## splitting of surface-bound WO2Cl2 into adsorbed WO2Cl and one chlorine adatom on the silicon-terminated (112) face of tetragonal WSi2 precovered with 18.5 tungsten atoms per square nanometer, 1.24 nm² cell
r2SCAN+rVV10//rev-vdW-DF2 results
remark: the same calculation in rev-vdW-DF2 missed its lab check on clean surfaces' barriers; the surface itself rearranges; the layer is metastable; the clean surface's value is doubtful
ΔEa,app (covered − clean), with gas-phase reference states: -5.59 eV

## the reaction MoO2(acac)2* → MoO(acac)2* + O* on Mo(110) precovered with 11.4 Si per nm², 1.75 nm² cell, acac: acetylacetonate
RPBE//rev-vdW-DF2 results
remark: the surface itself rearranges; only an estimate, as no saddle converged; it binds differently on the clean surface
ΔEa,app (covered − clean), with gas-phase reference states: 2.82 eV